Simulation summary

Formula; Space group; Case; Theory; Reduction in step energy per period due to relaxation [meV]; Number of missing neighbors within 3.15 Å per step period, in excess of those of the terraces; Repeat distance along the step [Å]; Step height [Å]
elemental ruthenium; P6₃/mmc, #194; step along [0001] on the (10-10) surface, monolayer-high step on the unreconstructed (61̄5̄0) vicinal surface, 14.8 Å wide terraces with closely spaced top two planes, PBEsol minimum-energy edge termination with 7-fold coordinated Ru as its least coordinated atom; PBEsol; 70; 3; 4.24; 2.33